First-principles data

Q: What does RPBE//rev-vdW-DF2 give for the reaction Ni(dmap)2(g) + 1/3 Si3H8(g) → NiSi(s) + 2 CH3N(CH3)CH2C(CH3)O(g) + 7/3 H2(g) (dmap: 1-dimethylamino-2-propoxide) (remark: this method missed its lab check, putting depositions too far uphill)?
A: The ZPE-uncorrected reaction energy (electronic energies only) is -0.84 eV, the thermodynamic driving force as ΔG of reaction at 200 °C, each gas at 1 bar is -3.55 eV, the thermodynamic driving force as ΔG of reaction at 300 °C, each gas at 1 bar is -4.04 eV and the thermodynamic driving force as ΔG of reaction at 400 °C, each gas at 1 bar is -4.53 eV.